Simulation summary

We ran r²SCAN+rVV10 on N2H4 adsorbate on a fluorinated α-Al2O3(0001) slab, 15.3 bridging F atoms/nm² (coverage 0.73 per nm², intact) and found that its min. nonbonded d(N···Al), N in adsorbate, Al in surface is 3.12 Å, its largest change in N-H bond length on adsorption is 0.005 Å and its largest change in N–N bond distance upon adsorption is 0.000 Å.